First-principles data

Task: estimate the LDA result for layered hexagonal GaN co-doped with 4.17 cat% Be and 4.17 cat% Ge, held flat (no applied stress, one SQS realization with cell contents Ga44Be2Ge2N48) (remark: not checked against measurements).
Answer: unit-cell parameter a 3.253 Å and lattice constant c 4.699 Å

Q: What does HSE06 give for Al on Si's site next to B on Si's site in 3C-SiC [F-43m] (in its lowest form at each charge) (remark: the pair may not be bound; not checked against measurements)?
A: The CTL (-1/-2) referenced to the valence band edge, cell volume changed hydrostatically by -1.5% is 1.043 eV, the CTL (-1/-2) referenced to the valence band edge, cell volume changed hydrostatically by +1.5% is 1.021 eV, the charge transition level ε(-1/-2) relative to the VBM at -2% biaxial strain in the (001) plane, most favorable defect orientation is 1.006 eV, the charge transition level ε(-1/-2) relative to the VBM at +2% biaxial strain in the (001) plane, most favorable defect orientation is 0.874 eV, the (-1/-2) charge transition level above the VBM at -1% strain under uniaxial stress along [110], most favorable defect orientation is 0.993 eV and the (-1/-2) charge transition level above the VBM at +1% strain under uniaxial stress along [110], most favorable defect orientation is 0.998 eV.

Q: What does rev-vdW-DF2 give for the band of the Hf-Cl stretch of Cl bonded to Hf (one mode per cell) at the reacting site after the step O-HfCl3* + H2O → O-HfCl2(OH)* + HCl (earlier: HfCl4 binds at O-H and loses Cl as HCl) on hydroxylated monoclinic ZrO2(-111), with 4.5 bridging OH per nm² (1.3 nm² cell) (remark: such values missed their lab check in r2SCAN+rVV10; the product may have lower forms; less sure, as it couples to atoms that were held)?
A: The band position (harmonic approximation) is 339 cm^-1.

Q: What does r2SCAN give for a Zn atom (bonded to 3 O and 1 H; to 5 O without the defect; 1.70 Å from the defect) at an O vacancy with one H 2.5 Å away (charge -1; as H on metal; the missing O was bonded to 1 In and 3 Zn; the metals nearest to the vacant site are Zn at 1.5 Å, Zn at 1.7 Å, In at 2.1 Å, Zn at 2.1 Å and Zn at 3.1 Å) in non-crystalline In-Zn oxide of metal composition In:Zn = 1:3 (remark: such values missed their lab check; a learned potential made the glass; it may ionize in a larger cell; metals trap two of the electrons, and in HSE06 such forms are almost never as stable as charge +1)?
A: The nuclear quadrupole coupling constant C_Q of ⁶⁷Zn is -19.5 MHz and the asymmetry parameter η of the electric field gradient tensor is 0.58.